Simulation summary

Calculations on CuLaO (P4/nmm, No. 129) with HISS (remark: without LO-TO splitting) yield a highest zone-center phonon of 468 cm⁻¹. Calculations on Zn2Cd2Se3Te (Pm, No. 6) (strained +6.75% in shear between [001] and [010]) with PBEsol (remark: without LO-TO splitting) yield a highest zone-center phonon of 210 cm⁻¹. With PBEsol, we obtain for CoMn3Ni4 (P4/mmm) (+2.4% uniaxial strain along [110]) (remark: not the ground state; without LO-TO splitting) a highest zone-center phonon of 286 cm⁻¹. With r2SCAN, we obtain for Sr2ZrMnO6 (Fm-3m) (remark: not the ground state; without LO-TO splitting) a highest zone-center phonon of 833 cm⁻¹. With r2SCAN, we obtain for Ti4CO (P2/m, No. 10) (remark: without LO-TO splitting) a highest zone-center phonon of 645 cm⁻¹. With PBEsol, we obtain for PbCs2F2Cl2 (I4/mmm, No. 139) (remark: without LO-TO splitting) a highest zone-center phonon of 185 cm⁻¹. Calculations on Ru2IrCuAl2 (F222) with HSE06 (remark: without LO-TO splitting) yield a highest zone-center phonon of 402 cm⁻¹. Calculations on Zn5STe4 (I-4) with LDA (remark: without LO-TO splitting) yield a highest zone-center phonon of 301 cm⁻¹. Calculations on two-layer pseudowollastonite (CaSiO3) (C2/c, No. 15) (+2% equibiaxial strain in (001), other strain components zero) with r2SCAN (remark: without LO-TO splitting) yield a highest zone-center phonon of 1151 cm⁻¹. Calculations on AgPdTi4 (Cmmm, No. 65) with PBEsol (remark: without LO-TO splitting) yield a highest zone-center phonon of 305 cm⁻¹. Calculations on Cd3SbClI2 (Pm, No. 6) with PBEsol (remark: without LO-TO splitting) yield a highest zone-center phonon of 199 cm⁻¹. With PBEsol, we obtain for Cs2SeBr6 (Fm-3m, No. 225) (remark: without LO-TO splitting) a highest zone-center phonon of 219 cm⁻¹. With r2SCAN, we obtain for ZnNaSH (R-3m, No. 166) (remark: without LO-TO splitting) a highest zone-center phonon of 1666 cm⁻¹. With r2SCAN, we obtain for Ag2CaBaAs2 (P-3m1, No. 164) (under biaxial strain of +1% in the (11-20) plane) (remark: without LO-TO splitting) a highest zone-center phonon of 196 cm⁻¹. With r2SCAN, we obtain for MgCaSbH (P4/nmm, No. 129) (keeping the CaMgBiH lattice) (remark: without LO-TO splitting) a highest zone-center phonon of 787 cm⁻¹. Calculations on AgNi2Y3 (P4/mmm, No. 123) with PBEsol (remark: without LO-TO splitting) yield a highest zone-center phonon of 183 cm⁻¹.